formula  space group  method  remark  result
ScSbO4  P2_1/c, No. 14  r²SCAN+D3(BJ)  without LO-TO splitting  ω_max(Γ) 786 cm^-1
YBiO2F2  P-4m2, No. 115  optB88-vdW  -  average volume per atom 14.5 Å³ per atom